Y₂NiRuHg₂Zn₆ (R3m); r2SCAN; total magnetic moment per atom 0.0 μB/atom
Ga₃N₂ (P3̄m1); r2SCAN; E_form -0.3 eV atom⁻¹
MgGaAlSnAs₄ (I4̄); r2SCAN+rVV10; cell volume per atom 25 Å³/atom
CoRh₃O₆ (R3̄m); r2SCAN+U; total magnetic moment per atom 0.0 μB/atom
Th₂Se₃ (P4₂/nmc); r2SCAN; G-modulus 39 GPa; elastic modulus 102 GPa
Y₄O₅ (Pbca); r2SCAN; total magnetic moment per atom 0.0 μB/atom
Mn2HgCd (P4/mmm); r2SCAN; compression modulus 81 GPa
Sr₃Fe₂B₄C₄AsP (Aea2); r2SCAN; total magnetic moment per atom 0.0 μB/atom
ordered Ge₀.₅Si₀.₅ (R3̄m); r2SCAN+rVV10; total magnetic moment per atom 0.0 μB/atom
wurtzite-derived orthorhombic ZnSnN₂ (Pna2₁); r2SCAN; crystal density 6.54 g cm⁻³; energy above the lowest-energy combination of other phases -71 meV atom⁻¹; cohesive energy per atom 3.67 eV atom⁻¹
Y2VTe5 (C2/m); r2SCAN+rVV10; E_form -1.2 eV atom⁻¹
SrBiRuO6 (P312); r2SCAN; crystal density 6.09 g cm⁻³; energy above the lowest-energy combination of other phases 20 meV atom⁻¹; cohesive energy per atom 4.62 eV atom⁻¹
Ba₃ScInN₄ (Pnna); r2SCAN; cell volume per atom 20 Å³/atom
ScCr₂Co (P4/nmm); r2SCAN; cell volume per atom 15 Å³/atom
NbPdZn₂ (P4/mmm); r2SCAN; total magnetic moment per atom 0.0 μB/atom
In₃NbS₆ (P3m1); r2SCAN+rVV10; crystal density 4.69 g cm⁻³; energy above the lowest-energy combination of other phases 25 meV atom⁻¹; cohesive energy per atom 4.21 eV atom⁻¹; density of states at the Fermi level 0.08 per eV per atom
Co₃MnO₄ (Pmn2₁); the RPA on the spins' coupling (on r2SCAN+U's orbitals); RPA energy difference ΔE = E(AFM) − E(FM) -89 meV per magnetic atom; J_RPA for the M–X–M superexchange path -14.9 meV
Ni₃Te₄ (C2/m); r2SCAN+rVV10; total magnetic moment per atom 0.0 μB/atom
L10 NiPd, double counting: fixed, kelvin: 600; PBEsol+DMFT at 600 K with a fixed double counting, paramagnetic; DMFT gap in the paramagnetic phase 0.0 eV; mass renormalisation factor within DMFT 2.20; Sommerfeld coefficient γ per formula unit from DMFT 30.7 mJ/(mol K²); largest dynamically screened local magnetic moment along a single axis in the paramagnetic phase (DMFT) 0.50 Bohr magnetons; largest equal-time local moment along one axis in DMFT 1.07 Bohr magnetons
CuMgNiO₃ (Cm); r2SCAN+U; calculated direct gap E_g^dir 1.54 eV
CuTiO₂ (P1̄); r2SCAN+U; cell volume per atom 11 Å³/atom
Mg₄Mn₃Ga₃ (Pmma); r2SCAN; cell volume per atom 18 Å³/atom
LuNi₄Sn₂ (I4/mcm); r2SCAN; E_form -0.4 eV atom⁻¹
SrHfPtAu₂ (Pnma); r2SCAN; E_form -0.8 eV atom⁻¹
Y₂ZnNiSe₅ (C2/m); r2SCAN+rVV10; crystal density 5.09 g cm⁻³; energy above the lowest-energy combination of other phases 108 meV atom⁻¹; cohesive energy per atom 4.57 eV atom⁻¹; density of states at the Fermi level 0.05 per eV per atom
NiSc3O6 (P1); r2SCAN+U (remark: the magnetic order is undecided); max. atomic moment 1.69 Bohr magnetons; magnetic polarization J 0.10 T; FM stabilisation energy against the most favourable competing order 0.0 meV per magnetic atom
NiHf(BO₃)₂ (R3̄); r2SCAN+U; total magnetic moment per atom 0.0 μB/atom
SrTa₃O₆ (Immm); r2SCANh; calculated direct gap E_g^dir 0.44 eV; crystal density 9.73 g cm⁻³
SrPbTc₂O₆ (R32); r2SCAN; max. atomic moment 1.51 Bohr magnetons; magnetic polarization J 0.00 T; FM stabilisation energy against the most favourable competing order -335 meV per magnetic atom
Er₃Co₄Ga₄ (I4̄3m); r2SCAN (remark: 4f moments left out); total magnetic moment per atom 0.0 μB/atom
ScOsO₄ (P2₁/c); a test of r2SCAN's magnetic order (no splitting calculated) (remark: not an altermagnet); HSE06-calculated average altermagnetic (AM) splitting of opposite-spin bands 0.000 eV
Ti₂FeCoSi (R3m); r2SCAN; max. atomic moment 1.19 Bohr magnetons; magnetic polarization J 0.00 T; absolute value of the spin polarization at E_F 0.00 %; FM stabilisation energy against the most favourable competing order -5 meV per magnetic atom